Computed values

We ran r²SCAN+rVV10 on r²SCAN geometries on amorphous Al2SiO5 with one added Ni atom (charge +3, Fermi level at the gap centre, ⟨lowest-energy site⟩ averaged over the simulation cells) (remark: not checked against measurements; a learned potential made the glass) and found that its solution energy (against bulk Ni) is 5.04 eV and its solution energy (against a free Ni atom) is 0.19 eV.
We ran ωB97M-V/SMD//B3LYP-D4 on the second transition state (TS2) in the mechanism by which H3PO4 cleaves the Si–O bond of Si(OH)2F-OSi(OH)3 (a cluster representing SiO2) in water (6 further explicit waters, etchant at 1 mol/L, associative path; at this point: H transfer) and found that its Si-O Wiberg bond order (bond to the leaving group) is 0.42, its intrinsic atomic orbital charge on the central Si is 1.93 e and its intrinsic atomic orbital charge on the leaving O is -0.90 e.
We ran r²SCAN ΔSCF on r²SCAN+rVV10 geometries on a surface W atom (bonded to 10 W, and to O of the adsorbate; 0.1 Å above the adsorbate-free surface's top heavy atom) beside intact adsorbed H2O2 on pristine tungsten (110) substrate (adsorbed at an areal density of 0.88/nm²) (remark: its lab check passed, but had no case like this; at best metastable, as a reacted form is lower) and found that its core-level W 4f7/2 binding energy (from the Fermi level, calibrated to one measured line) is 31.40 eV, its core-level W 4f7/2 binding-energy shift (relative to the substrate's own line) is 0.01 eV, its initial-state part of the W 4f7/2 shift (relative to the substrate's own line) is 0.16 eV and its final-state (screening) part of the W 4f7/2 shift (relative to the substrate's own line) is -0.15 eV.
We ran optB88-vdW on rev-vdW-DF2 geometries on an ordered monolayer of the phosphonic acid C2H7O3P (R-PO(OH)2 → RPO3H* + ½ H2, R = ethyl) on bare Ta(110) (3.72 molecules per nm², 2 per cell) (remark: this kind of calculation missed its lab check; such changes were mostly too negative; noisy by about 0.05 eV) and found that its change in work function on coating is -2.85 eV.
When the Ti_{Zr}-Si_{Zr} associate in monoclinic ZrO2 (charge +1, spin 1/2, about C1 symmetry, nucleus: Zr with 7 O at 2.04 to 2.28 Å, 2.18 Å from the atom with the most spin) is calculated with DFT-HSE06 (remark: a lower, rearranged state exists), the quadrupole coupling eQVzz/h of ⁹¹Zr is -31.0 MHz, the field-gradient asymmetry η is 0.20, the net spin on the atom (in its Voronoi cell) is -0.003 electrons, the net s spin on the atom (in its PAW sphere) is -0.001 electrons and the net d spin on the atom (in its PAW sphere) is -0.004 electrons.
We ran RPBE//rev-vdW-DF2 on the reaction MoO2Cl2* → MoOCl2* + O* on Mo(321) precovered with 7.2 CO per nm² (1.11 nm² cell) (remark: the layer rearranges into a higher form than its reference, and a lower one may exist; it may split as it lands) and found that its activation barrier from the adsorbed reactant is 0.41 eV.
When orthorhombic MgZnO2 (Pmc2₁) doped with Mo at 3.12% of the Mg sites, i.e. 6.6×10²⁰ Mo per cm³ (ordered alloy, periodic array of neutral dopants, at the undoped r2SCAN lattice, site symmetry 1, no spin-orbit coupling) is calculated with TASK on r²SCAN geometries (remark: not checked against measurements; another form is close in energy, and other methods may prefer it; the mass is rough, as the band is strongly mixed; dopant states pin the Fermi level, so the carrier count is an estimate), the band velocity relative to the undoped band's (corrected for the array's band folding, conduction band, at the level that 0.5 electrons per dopant would reach) is 0.88.
When rock salt GaN with Li on 16.7% of the cation sites and Nb on 16.7% of the cation sites (stress-free, one quasi-random Ga32Li8Nb8N48 cell) is calculated with HSE06 on r²SCAN+rVV10 geometries (remark: not checked against measurements), the highest filled level relative to the wurtzite phase's (aligned at the anions) is -0.99 eV and the lowest empty level relative to the wurtzite phase's (aligned at the anions) is 0.22 eV.
When an unsupported MgO(100) film (NaCl structure, Fm-3m, 7 cation layers) (3×3 lateral cell (79 Å²), no adsorbates, 1 substitutional Sr at Mg sites, dopants in the subsurface cation layer) is calculated with r²SCAN+rVV10 (remark: not checked against measurements), the solution energy (taking up rock-salt SrO and giving off rock-salt MgO) is 2.780 eV per Sr and the change on doping in the vacuum-level step (face near the dopants minus far face) is 0.04 eV.
We ran DFT-r2SCAN on a Mg_{Mo} center in Mo2C (Pbcn, No. 60) (remark: not checked against measurements) and found that its solution energy (against bulk Mg and bulk Mo) is 0.58 eV.
When Al on Sn's site next to Zn on Sn's site in rutile SnO2 (P42/mnm) (charge -2, spin 1/2, about Cs symmetry, nucleus: Al with 6 O at 1.88 to 2.01 Å, part of the defect, 2.01 Å from the atom with the most spin) is calculated with DFT-HSE06 (remark: the isotropic part lacks core polarization), the principal ²⁷Al hyperfine value (smallest in size) is -14.9 MHz, the principal ²⁷Al hyperfine value (middle in size) is -17.9 MHz and the principal ²⁷Al hyperfine value (largest in size) is -18.2 MHz.
We ran PBEsol on rescaled r²SCAN geometries on a pair of substitutional Ti and S atoms on the Ru sublattice of Ru (P6_3/mmc, No. 194) (96-site supercell, pair separation 2.62 Å, ideal site separation 2.65 Å, 1 common host neighbor) (remark: the same calculation in r2SCAN missed its lab check on indium's pairs in Cu and Ag) and found that its binding energy (positive if they attract) is 0.288 eV.
We ran spin-polarized r²SCAN+rVV10 on geometries relaxed without spin on a short-circuited capacitor of tetragonal P4mm KNbO3(001) with Ru-terminated RuAl(001) electrodes (film of 16 cation layers, bottom termination NbO2, top termination KO, CsCl-structure RuAl electrodes matched to the film lattice, ideal abrupt interfaces, single-domain) (remark: not checked against measurements; the electrode is strained by up to 5.8%) and found that its energy difference between the polarities (polarized up minus down) is 0.07 J/m².
When the reaction Si3H8* → SiH3SiH2SiH2* + H* on Si-terminated PtSi(011) (axes b < a < c) precovered with 5.1 F per nm² (1.58 nm² cell) is calculated with RPBE//rev-vdW-DF2 (remark: it may split as it lands; the reactant is unbound in this method, so this means little), the activation barrier from the adsorbed reactant is 0.71 eV.
When regular Si–O bond, near-interface, SiO2 on GaN polar faces (1.3 Å into the amorphous SiO2 from interface 1, the Ga face, (0001), of GaN against SiO2, total charge 0, reaction: Si-O + NH3 → Si-NH2 + H-O) is calculated with HISS + transition-state theory with a kT/h prefactor (remark: one path at one site in one model; not checked against measurements), the log10 of the zero-point-corrected reverse rate per second (at 125 °C) is -27.9 and the log10 of the zero-point-corrected reverse rate per second (at 400 °C) is -11.0.
When a C atom (in C5H15N2O3Sn; bonded to 3 H and N; one of 4 alike) of the adsorbed product of the step O-SnMe(NMe2)2* + O3 → O-Sn(NMe2)2(OOOMe)* (earlier: SnMe(NMe2)3 binds at O-H and loses NMe2 as HNMe2) on (101) surface of α-cristobalite SiO2 with a single-silanol density of 4.9 nm⁻² (adsorbed at an areal density of 0.61/nm²) is calculated with r²SCAN on r²SCAN+rVV10 geometries (remark: the product may have lower forms), the Bader charge of C (ground state) is 0.35 e, the Bader charge of C (with the core hole, counting its charge) is -0.78 e, the adsorbate's gain of Bader electrons with the core hole (which overstates the charge transfer) is 0.10 and the range of the initial-state C 1s shifts over the like atoms (highest less lowest) is 0.47 eV.